Calculated properties

A neutral interstitial oxygen atom (O_i) in MoHfN2 in P-6m2 (36-atom simulation cell) was studied in GGA-PBEsol, where its largest displacement of a host atom equals 0.168 Å.